Calculated properties

MnLaBaO4 (space group Pnma) was studied in r2SCAN+U, where its mean local plus induced spin moment per Mn atom equals 4 μB.
C5H5CuN3O5 (space group Pnma) was studied in r2SCAN+rVV10, where its mean local plus induced spin moment per Cu atom equals 1 μB.
Within r²SCAN, FeK2O3 (space group C2/c) is found to have a mean local plus induced spin moment per Fe atom of 3.86 μB.
Within r²SCAN, MnMgO2 (space group Fd-3m) is found to have a mean local plus induced spin moment per Mn atom of 4.95 μB.
Within r²SCAN, defect chalcopyrite Ga2MnS4 is found to have a mean local plus induced spin moment per Mn atom of 5 μB.
KNi(SO4)2 (space group P-3) was studied in r2SCAN+U, where its mean local plus induced spin moment per Ni atom equals 1 μB.
Within r2SCAN+U, calcite-type FeBO3 is found to have a mean local plus induced spin moment per Fe atom of 5 μB.
CaFe2O10As2 (space group C2/m) was studied in r2SCAN+U, where its mean local plus induced spin moment per Fe atom equals 4 μB.